DFT results

With LAK ΔSCF on r2SCAN geometries, we obtain for a Ti atom (bonded to 1 O at 1.81 Å and 5 N at 2.04 to 2.21 Å; 2.7 Å from the defect's centre; in the electrode's outer plane) at H on O's site (2.0 Å into the monoclinic HfO2(010) from the electrode's outer plane) in a stack of monoclinic HfO2(010) between TiN(001) electrodes with 7.5 more O per nm² (remark: atoms' shifts narrowly missed their lab check; one small model of the interface; includes a wider rearrangement of the stack; atoms move off their sites) a core-level Ti 2p binding-energy shift (relative to the same atom without the defect) of 0.00 eV.

With r²SCAN, we obtain for an In atom (bonded to 6 O; to 5 O without the defect; 3.59 Å from the defect) at an O vacancy holding one H (charge -1; as H on metal; the missing O was bonded to 3 In and 1 Zn; nearest metals In at 1.6 Å, In at 2.0 Å, Zn at 2.3 Å, In at 2.7 Å and In at 3.6 Å) in amorphous In-Zn oxide (In:Zn = 1:3) (remark: such values missed their lab check, which had only other elements; a learned potential made the glass; it may ionize in a larger cell; metals trap two of the electrons, and in HSE06 such forms are almost never as stable as charge +1; the sign means little, as η is near 1) a quadrupole coupling C_Q of ¹¹⁵In of -221 MHz and a field-gradient asymmetry η of 0.99.

With rev-vdW-DF2//r2SCAN+rVV10, we obtain for the reaction H(g) + NH2* → NH* + H2(g) (abstraction by a radical) at a surface Si atom on otherwise H-covered 4H-SiC(0001) (a neighbouring Si bears H, 0.98 nm² cell) (remark: r2SCAN+rVV10 missed its lab check on barriers) an activation barrier (from the adsorbed state) of 0.47 eV, a transition-state energy (relative to the separated reactants) of 0.38 eV, a reverse barrier (from the adsorbed products) of 0.20 eV and an overall barrier (largest rise from any state to a later one, desorption included) of 0.47 eV.

With HSE06, we obtain for Pt substituting for Ge in cristobalite-like GeSe2 [I-42d] a distance from the Pt atom to its nearest neighbour, Se (charge -2) of 2.44 Å, a displacement of the Pt atom from the lattice site (charge -2) of 0.04 Å, a distance from the Pt atom to its nearest neighbour, Se (charge -3) of 2.44 Å, a displacement of the Pt atom from the lattice site (charge -3) of 0.62 Å, a distance from the Pt atom to its nearest neighbour, Se (charge -4) of 2.45 Å and a displacement of the Pt atom from the lattice site (charge -4) of 0.80 Å.

With transition-state theory on HSE06-D3(BJ)//r2SCAN+rVV10, we obtain for the reaction O-SiHCl2* + N2O → O-SiCl2(OH)* + N2 (oxidant's insertion; following O-H* + SiHCl3 → O-SiHCl2* + HCl; the grafted Si is bonded to one O of the surface) on hydroxylated α-cristobalite SiO2(101) (single silanols, 4.9 OH/nm²) (simulation cell of area 1.63 nm²) (remark: not checked against measurements) a log10 of the rate constant of crossing the barrier in s⁻¹ (from the adsorbed state, 300 °C) of -6.2 and a log10 of the rate constant of crossing the barrier in s⁻¹ (from the adsorbed state, 400 °C) of -3.4.

With r²SCAN, we obtain for Os on Zn's site in wurtzite ZnO [P63mc] (net spin 1 μB at charge +3 and 0 μB at charge +2) (remark: such values missed their lab check) a relaxation energy (charge +3, from the geometry of charge +2) of 0.69 eV, a Huang Rhys factor (charge +3, from the geometry of charge +2) of 20, an effective phonon energy (charge +3, along the +3/+2 configuration coordinate) of 29 meV, a relaxation energy (charge +2, from the geometry of charge +3) of 0.73 eV, a Huang Rhys factor (charge +2, from the geometry of charge +3) of 20 and an effective phonon energy (charge +2, along the +3/+2 configuration coordinate) of 30 meV.

Calculations on a surface W atom (bonded to H, O and 10 W, and to O of the adsorbate; 1.1 Å below the adsorbate-free surface's top heavy atom) beside the adsorbed product of the step MeOH → OMe* + H* (MeOH dissociates at a bond to H) on 0.5 ML O(3-fold hollow)/W(110)-(2×1) (θ = 0.88 nm⁻²) with PBEsol ΔSCF on r2SCAN+rVV10 geometries (remark: its lab check passed, but had no case like this; the product may have lower forms) yield a core-level W 4f7/2 binding energy (from the Fermi level, calibrated to one measured line) of 31.72 eV and a core-level W 4f7/2 binding-energy shift (relative to the substrate's own line) of 0.33 eV.

Calculations on a C atom (in a molecule with no bond to the surface; bonded to 4 C) of intact adsorbed tBuCOOH on hydroxylated α-Al2O3(0001), with 15.3 bridging OH per nm² (coverage 0.73 per nm²) with r2SCAN ΔSCF on r2SCAN+rVV10 geometries yield a core-level C 1s binding energy (from the vacuum level of the adsorbate-free surface, calibrated to one measured line) of 290.17 eV.

Calculations on the gas-phase silylation W((CH3)3CN)2(N(CH3)2)2 + Si2H6 → W((CH3)3CN)2(N(CH3)2)(SiH3) + SiH3N(CH3)2 with ωB97X-D3(BJ) yield a W-N distance (reacting bond in the first reactant) of 1.97 Å, a W-N Mayer bond order (reacting bond in the first reactant) of 1.06, a Hirshfeld charge on the W in the first reactant of 0.65 e, a Si-Si distance (reacting bond in the second reactant) of 2.33 Å, a Si-Si Mayer bond order (reacting bond in the second reactant) of 0.95 and a Hirshfeld charge on the Si at the reaction site in the second reactant of 0.2 e.

Calculations on a Ga atom (bonded to 4 O at 1.82 to 1.86 Å) (the lower in coupling of 2 such) in amorphous Ga-Zn oxide (Ga:Zn = 1:2) (defect-free, quenched sample 3) with r2SCAN with semicore states (remark: such values missed their lab check; a learned potential made the glass) yield a quadrupole coupling C_Q of ⁷¹Ga of -9.3 MHz.

Calculations on a symmetric Σ9 (221)[1-10] tilt boundary with Co-for-Ru substitution in RuAl (CsCl prototype) (solute coverage 1.25 atoms/nm²) with LDA + Landauer transport (remark: the same calculation in r2SCAN missed its lab check on pure metals' clean boundaries; what a magnetic solute adds depends strongly on the functional; may not be converged) yield a specific resistance added to the clean boundary's of 0.098 fΩ m², a specific resistance of 0.914 fΩ m², a mean electron reflection probability of 55.8 % and a Landauer conductance per area of 0.6101 ×10¹⁵ S/m².

Calculations on the breaking of the Si-N bond of Si(SiH3)2(NH2)-NHSiH3 by HF2⁻ in water (silicon-rich nitride cluster model) (plus 3 explicit H2O, etchant conc. 1 M, proceeding associatively) with ωB97M-V/SMD//B3LYP-D4 (remark: this method missed its lab check) yield an electronic energy of the reactant complex relative to the separated reactants of -43.4 kJ/mol, an electronic energy of the first transition state relative to the separated reactants (Si-F forms) of -41.9 kJ/mol, an electronic energy of the first intermediate relative to the separated reactants (adduct) of -98.2 kJ/mol, an electronic energy of the second transition state relative to the separated reactants (Si-F forms) of -49.7 kJ/mol, an electronic energy of the second intermediate relative to the separated reactants (adduct) of -86.1 kJ/mol and an electronic energy of the third transition state relative to the separated reactants (H transfer) of -57.8 kJ/mol.